DFT results

## tavorite LiMg(SO₄)F
r²SCAN results
mean Bader basin volume (Li): 3.3 Å³
mean Bader basin volume (Mg): 4.6 Å³
mean Bader basin volume (S): 3.3 Å³
mean Bader basin volume (O): 15.4 Å³
mean Bader basin volume (F): 14.6 Å³

## Au₂NiAl (space group P4/mmm)
r²SCAN results
mean Bader basin volume (Au): 20.4 Å³
mean Bader basin volume (Ni): 11.6 Å³
mean Bader basin volume (Al): 6.6 Å³

## Ca2La3Rh2 (space group C2/m)
r²SCAN results
mean Bader basin volume (Ca): 18.8 Å³
mean Bader basin volume (La): 33.5 Å³
mean Bader basin volume (Rh): 37.5 Å³

## CuInHfTe₂S (space group Cmcm)
r²SCAN results
mean Bader basin volume (Cu): 13.6 Å³
mean Bader basin volume (In): 26.7 Å³
mean Bader basin volume (Hf): 14.1 Å³
mean Bader basin volume (Te): 35.9 Å³
mean Bader basin volume (S): 23.6 Å³

## La₄Pd₃Au₅ (space group Pm)
r²SCAN results
mean Bader basin volume (La): 21.4 Å³
mean Bader basin volume (Pd): 22.1 Å³
mean Bader basin volume (Au): 24.6 Å³

## Mg₂Pd₅Pt (space group Pbam)
r²SCAN results
mean Bader basin volume (Mg): 5.3 Å³
mean Bader basin volume (Pd): 18.1 Å³
mean Bader basin volume (Pt): 20.5 Å³

## La₃SbSe₂ (space group Immm)
r2SCAN+rVV10 results
mean Bader basin volume (La): 23.9 Å³
mean Bader basin volume (Sb): 42.0 Å³
mean Bader basin volume (Se): 34.2 Å³

## Tl₃CrBr₆ (space group P2₁/c)
r2SCAN+U+rVV10 results
mean Bader basin volume (Tl): 30.9 Å³
mean Bader basin volume (Cr): 10.3 Å³
mean Bader basin volume (Br): 35.1 Å³

## MgFe₄(PO₄)₄ (space group P1)
r2SCAN+U results
mean Bader basin volume (Mg): 5.3 Å³
mean Bader basin volume (Fe): 10.9 Å³
mean Bader basin volume (P): 2.8 Å³
mean Bader basin volume (O): 17.2 Å³

## Ag₅IO₆ (space group R3̄c)
r²SCAN results
mean Bader basin volume (Ag): 17.2 Å³
mean Bader basin volume (I): 8.8 Å³
mean Bader basin volume (O): 11.5 Å³

## CaNb₄O₆ (space group P4/mmm)
r²SCAN results
mean Bader basin volume (Ca): 13.6 Å³
mean Bader basin volume (Nb): 12.3 Å³
mean Bader basin volume (O): 12.7 Å³

## Ti₂IrPt (space group P4/mmm)
r²SCAN results
mean Bader basin volume (Ti): 9.4 Å³
mean Bader basin volume (Ir): 20.9 Å³
mean Bader basin volume (Pt): 20.8 Å³